{"compound": "a-HfO2 slab with 6.7 surface OH per nm²", "system": "reaction O-H* + LaCp3 → O-La(C5H5)2* + CpH (LaCp3 = tris(cyclopentadienyl)lanthanum) at a full inhibitor layer of butanethiol (bound by BuSH + OH* → C4H9S* + H2O; 3.3 per nm²), less one molecule per cell,, 1.19 nm² cell", "method": "r2SCAN+rVV10", "remark": "one patch of a glass that a learned potential made", "Bader partial charge on the reacting O atom in the transition-state structure [e]": -1.28, "Bader partial charge on the reacting H atom in the transition-state structure [e]": 0.35, "Bader partial charge on the reacting La atom in the transition-state structure [e]": 1.93, "Bader partial charge on the reacting C atom in the transition-state structure [e]": -0.22}
{"compound": "a-SiO2 slab with 4.1 surface OH per nm²", "system": "reaction Mo(CO)6 → Mo(CO)5* + CO at a full inhibitor layer of (dimethylamino)dimethyl(octyl)silane (bound by SiMe2(nOct)(NMe2) + H* → SiC10H23* + C2H7N; 2.8 per nm²), 1.45 nm² cell", "method": "r2SCAN+rVV10", "remark": "an unconfirmed saddle; one patch of a glass that a learned potential made; the slab has a lower form", "Bader partial charge on the reacting O atom in the transition-state structure [e]": -1.68, "Bader partial charge on the reacting Mo atom in the transition-state structure [e]": 1.44, "Bader partial charge on the reacting C atom in the transition-state structure [e]": 1.16}
{"compound": "a-Al2O3 slab with 7.2 surface OH per nm²", "system": "reaction O-[C3H9Si]* + WOCl4 → O-WOCl3* + [C3H9Si]Cl at a full inhibitor layer of (dimethylamino)trimethylsilane (bound by SiMe3(NMe2) + H* → SiC3H9* + C2H7N; 2.7 per nm²), less one molecule per cell,, 1.11 nm² cell", "method": "r2SCAN+rVV10", "remark": "one patch of a glass that a learned potential made; the slab has a lower form", "Bader partial charge on the reacting O atom in the transition-state structure [e]": -1.40, "Bader partial charge on the reacting Si atom in the transition-state structure [e]": 2.90, "Bader partial charge on the reacting W atom in the transition-state structure [e]": 2.75, "Bader partial charge on the reacting Cl atom in the transition-state structure [e]": -0.65}